Cu2MgCl4 in Aem2, at 1.5 GPa; DFT (PBEsol); electron band mass: 0.34 m₀
Mo4Te7Se in Cm, biaxially strained by -1.2% in the (100) plane; r2SCAN meta-GGA (remark: doubtful); electron band mass: 0.52 m₀
CdGa4Sb4Se in R3m; mBEEF (remark: doubtful: the gap is so narrow that the bands may be inverted); electron band mass: 0.02 m₀
Ba4CuAuSb2 in P4/mmm; BEEF-vdW; electron band mass: 0.19 m₀
K4WO5 in I4, biaxially strained by +1% in the (110) plane; DFT-LDA; electron band mass: 0.66 m₀
Hf2GeSiO8 in P2/m, constrained to the Hf2SnSiO8 lattice; r2SCAN meta-GGA; electron band mass: 0.42 m₀
zinc-blende SiSn, biaxially strained by +0.75% in the (111) plane; r2SCAN meta-GGA; electron band mass: 0.14 m₀
Pb2Zn2Se3Te in C2; MN15-L; electron band mass: 0.41 m₀
AuInGeSe2S2 in C2; mTASK; electron band mass: 0.22 m₀
alpha-B in R-3m, +1.6% biaxial strain in the (11-20) plane; DFT (PBEsol); electron band mass: 0.63 m₀ [experiment: unstrained B (β-rhombohedral, R-3m): electron mass 4.5 m_e]
Al5PSb4 in R3m; DFT (PBEsol) (remark: doubtful: the gap is so narrow that the bands may be inverted); electron band mass: 0.13 m₀
Mg2SiS4 in P-3m1, -1% uniaxial strain along [11-20]; r2SCAN meta-GGA; electron band mass: 0.34 m₀